Formula & Symmetry & Method & Formation energy [eV per atom] \\
\hline
YSc$_{5}$ & Cm & DFT (r2SCAN) & 0.0 \\
AgIn$_{4}$SbSe$_{8}$ & R3m & r2SCAN+rVV10 & -0.5 \\
LuThPt$_{2}$ & Amm2 & DFT (r2SCAN) & -1.4 \\
CdPaPuO6 & P42nm & r2SCAN+U & -3.0 \\
CdGa$_{2}$Br$_{6}$ & C2/c & r2SCAN+rVV10 & -0.9 \\
La$_{3}$Ni$_{2}$Cu$_{3}$ & Cmcm & DFT (r2SCAN) & -0.2 \\
LaPt3B & Imma & DFT (r2SCAN) & -0.9 \\
Y$_{2}$Sc$_{3}$Ni$_{2}$ & C2/m & DFT (r2SCAN) & -0.2 \\
Ni$_{5}$CuSb$_{2}$ & I4/mmm & DFT (r2SCAN) & 0.0 \\
CsNpSe$_{3}$ & Pm$\bar{3}$m & r2SCAN+rVV10 & -1.4 \\
FeNi$_{14}$Si & P4/mmm & DFT (r2SCAN) & -0.1 \\
Sc$_{6}$SiS$_{4}$ & Cmcm & DFT (r2SCAN) & -1.7 \\